First-principles data

formula, symmetry, theory, result, lab value
Li5Sc2Zr3S10, #156, r2SCAN meta-GGA, mass density 3.27 g/cc; decomposition energy ΔEd (compound minus competing phases) 80 meV atom⁻¹; atomization energy per atom 4.92 eV/atom; density of states at the Fermi level 0.28 per eV per atom, -
t-ZrO2, -, r2SCAN meta-GGA, mass density 6.04 g/cc; decomposition energy ΔEd (compound minus competing phases) 27 meV atom⁻¹; atomization energy per atom 7.51 eV/atom, "density = 6.1 g/cm³ (tetragonal, theoretical density); ZrO2 (phase not stated): cohesive energy = 7.573 eV per atom (heats of formation)"